First-principles data

r2SCAN gives CaRhAs [P213] a formation energy of -1.0 eV/atom. r2SCAN+rVV10 predicts that InSbS2 [R3m] (+1.5% biaxial strain in the (0001) plane, other dimensions held) has a mean distance to the nearest neighbour of 2.786 Å, a shortest distance from Sb to its first shell of neighbours of 2.688 Å and a longest distance from Sb to its first shell of neighbours of 2.883 Å. MVS gives V8Ta [I4/mmm] a density of states within about 0.2 eV of the Fermi level of 1.481 states/eV per atom. r2SCAN predicts that NdRu2AsP [I4mm] has a net magnetic moment of 0.7 μB/atom.